Computed values

According to PBEsol, Zr₆O₃N (R3) has a heat of formation of -2.1 eV/atom. At the BEEF-vdW level, PbSi4O9 (P-6c2) (remark: doubtful: it includes the strain energy of another functional's geometry) shows a heat of formation of -2.6 eV/atom. At the r²SCAN+SOC level, CaPdP (calcium palladium phosphide) (Pmc2₁) shows a heat of formation of -1.1 eV/atom. According to SevenNet-l3i5+D3(BJ) (machine-learned potential), Zn7HgSe2Te4S2 (P1) has a heat of formation of -0.5 eV/atom. At the LDA level, CuLiMgSiSTe₃ (P1) shows a heat of formation of -0.6 eV/atom. At the PBEsol level, K₂MgSnS₄ (potassium magnesium tin sulfide) (I-42m) shows a heat of formation of -1.1 eV/atom. According to rev-vdW-DF2, ZrS2I2 (P-1) has a heat of formation of -1.2 eV/atom. At the r2SCAN level, CaScNi2Al4 (Amm2) shows a heat of formation of -0.6 eV/atom. According to r²SCAN+D3(BJ)-ATM+SOC, Ag₂RhCl₆ (silver rhodium chloride) (R-3) has a heat of formation of -0.7 eV/atom. At the r²SCAN+SOC level, Y₃Si (yttrium silicide) (Pnma) (remark: doubtful: it includes the strain energy of another functional's geometry) shows a heat of formation of -0.5 eV/atom. According to HSE06, RbGeF₂Cl (P2₁/m) has a heat of formation of -2.2 eV/atom. According to LDA, Ba₂AgO₄ (barium silver oxide) (I4/mmm) (remark: doubtful: it includes the strain energy of another functional's geometry) has a heat of formation of -2.0 eV/atom. According to AM05, In₄K₃RbSb₄H₄ (R3m) (remark: doubtful: it includes the strain energy of another functional's geometry) has a heat of formation of -0.3 eV/atom. According to HSE06, the V-W-Rh compound VW₃Rh₈ (C2/m) (remark: doubtful: it includes the strain energy of another functional's geometry) has a heat of formation of -0.3 eV/atom. According to SOGGA, the Pd-Sn compound Pd₃Sn (I4/mmm) (remark: doubtful: it includes the strain energy of another functional's geometry) has a heat of formation of -0.5 eV/atom. At the r2SCAN level, the Ta-Nb-Cr compound TaNb₃Cr₃ (P6mm) shows a heat of formation of 0.1 eV/atom.